Calculated properties

1. PbLa2TiO6 (R-3): PBE lattice parameter along the a axis 6.131 Å, length of lattice vector c 14.19 Å